Computed values

When the gas-phase conversion of WO(NH<sub>2</sub>)F<sub>3</sub> to WO(NH<sub>2</sub>)<sub>2</sub>F<sub>2</sub> via protonolysis by NH<sub>3</sub> with release of HF is calculated with r²SCAN-D4//ωB97X-D3(BJ) (remark: the same calculation in ωB97M-V missed its lab check on transition metals' reaction enthalpies), the Δ<sub>r</sub>H(298 K) is 51.6 kJ/mol.

When an O atom (bonded to 1 In and 2 Ga; 2.21 Å from the defect) (the lower in coupling of 2 such) at an O vacancy (charge +2; the missing O was bonded to 3 Ga; nearest metals Ga at 1.8 Å, Ga at 1.9 Å, Ga at 3.3 Å, Ga at 3.5 Å and Ga at 3.6 Å) in a-InGaO (In:Ga = 1:5) is calculated with LAK on r²SCAN geometries (remark: such values missed their lab check; a learned potential made the glass; includes a lasting rearrangement of the glass; the sign means little, as η is near 1), the C_Q(¹⁷O) is -2.90 MHz.

We ran r²SCAN molecular dynamics on a recoiling O atom in HfO2 (monoclinic baddeleyite structure, axes a < b < c, β = 99°, bonded to 3 Hf, 192-atom cell at 0 K, kicked about 3° off [100], 34° from pointing at a bonded neighbour, on a line that passes 1.1 Å from the O atom 2.8 Å ahead) (remark: this method missed its lab check in oxides) and found that its displacement threshold T<sub>d</sub> for residual damage of any type is 26.0 eV and its threshold displacement energy for Frenkel pair formation (not necessarily involving the struck atom) is 26.0 eV.

We ran r2SCAN on ZnO (P63mc) with Tl on 1.39% of the Zn sites (5.9×10²⁰ cm⁻³) (periodic array of neutral dopants, at the undoped r2SCAN lattice, no spin-orbit coupling) (remark: not checked against measurements; its carriers are neither clearly free nor bound) and found that its ΔE<sub>VBM</sub> (doped minus undoped, host cores aligned) is -0.001 eV, its unfolded spectral weight of the valence band maximum is 98 %, its Tl contribution to the valence band maximum is 0.1 % and its VBM spin splitting (minority − majority) is 0.008 eV.

When the reaction O-SiH3* + MeNH2 → O-SiH2(NHMe)* + H2 (co-reactant's ligand exchange; following O-H* + SiH3(NiPr2) → O-SiH3* + HNiPr2; the grafted Si is bonded to one O of the surface) on α-cristobalite SiO2(101) with 4.9 single silanols per nm² (1.63 nm² cell) is calculated with RPBE//r²SCAN+rVV10 (remark: not checked against measurements), the energy of adsorption of the unreacted species (exothermic taken as negative) is -0.35 eV, the final-state energy with the by-product desorbed, referenced to the isolated reactants is -0.55 eV, the ΔE<sub>rxn</sub> (separated reactants → separated products, best site found) is -0.57 eV, the ΔE (separated reactants → adsorbed products, before desorption) is -0.56 eV and the desorption energy of the gas-phase product is 0.01 eV.

We ran LAK on r²SCAN geometries on a Ga atom (bonded to 4 O; to 5 O without the defect; 3.84 Å from the defect) at interstitial H (charge -1; as a hydroxyl; nearest metals Zn at 2.4 Å, Ga at 2.5 Å, In at 2.6 Å, Zn at 2.7 Å and Zn at 2.7 Å) in amorphous In-Ga-Zn-O (In:Ga:Zn = 1:4:1) (remark: such values missed their lab check; a learned potential made the glass; it may ionize in a larger cell; metals trap two of the electrons, and in HSE06 such forms are almost never as stable as charge +1) and found that its gallium-71 quadrupolar coupling C_Q is 21.9 MHz.

We ran r2SCAN on an O atom (bonded to 3 In, 1 Ga and 1 Zn; 3.99 Å from the defect) at an O vacancy holding one H (charge +1; as H on metal; the missing O was bonded to 4 In; nearest metals In at 2.1 Å, In at 2.3 Å, In at 2.3 Å, In at 2.5 Å and In at 3.1 Å) in amorphous In-Ga-Zn-O (In:Ga:Zn = 3:1:1) (remark: such values missed their lab check; a learned potential made the glass) and found that its C_Q(¹⁷O) is 1.35 MHz and its electric field gradient asymmetry parameter is 0.31.

We ran DD-r²SCAN on the Va<sub>As</sub>–Mg<sub>Ga</sub> complex in zinc-blende gallium(III) arsenide (space group F-43m, #216) (most stable configuration of each charge state) and found that its lowest eigenvalue of the elastic dipole tensor in charge state -1, with the Fermi level at the VBM (positive for lattice expansion) is -11.0 eV, its intermediate principal value of the force dipole tensor (elastic dipole, positive for dilation of the crystal) in the -1 charge state, E<sub>F</sub> at the valence band top is -10.4 eV and its largest principal value of the elastic dipole tensor in charge state -1 with the Fermi level at the VBM (positive for lattice expansion) is -1.7 eV.

When a Ga vacancy near the interface of HfO2 on GaN(0001) (3.5 Å into the GaN from interface 1, the Ga face, (0001), of GaN against HfO2, at a site bonded to 4 N) is calculated with HISS (remark: one site in one model; the defect moves or rebonds away from this site; includes a wider rearrangement of the stack; the same calculation in HSE06 missed its lab check), the disproportionation energy U_eff for 2 D^q → D^(q+1) + D^(q−1), q = +2 is 1.01 eV.

When the reaction AlCl3* + pyridine(g) → AlCl3(py)* (py = pyridine) at a top Al atom (originally bonded to 3 O) on bare amorphous Al<sub>2</sub>O<sub>3</sub> surface (1.11 nm² slab cell) is calculated with RPBE//r²SCAN+rVV10 (remark: not checked against measurements; a state may be metastable; one patch of a glass that a learned potential made), the ligand uptake energy (negative = exothermic) is -0.57 eV.

We ran PBEsol on the band of the in-plane vibration of H bonded to three Mo (mixed with the up-and-down vibration of H bonded to three Mo; the higher in wavenumber of 2 such; one mode per cell) at the reacting site after the step aniline → NHPh* + H* (aniline dissociates at a bond to H) on bare Mo(110) (1.1 nm² cell) (remark: such values missed their lab check in r2SCAN+rVV10; the product may have lower forms) and found that its harmonic frequency is 860 cm^-1.

We ran r²SCAN ΔSCF on an In atom (neighbours O at 1.99, 2.03, 2.07 and 2.16 Å; nearest metal Zn at 3.16 Å; 2.38 Å from the defect) at an O vacancy (charge +2; the missing O was bonded to 3 In and 1 Ga; nearest metals In at 2.4 Å, In at 2.5 Å, Ga at 2.6 Å, In at 2.8 Å and Zn at 3.4 Å) in amorphous In-Ga-Zn-O (In:Ga:Zn = 5:1:6) (remark: not checked against measurements; a learned potential made the glass; without the cell's charged background, about 0.2 eV higher per unit of positive charge) and found that its XPS chemical shift ΔE<sub>b</sub> of the In 3d level relative to its mean in the defect-free film is 0.11 eV.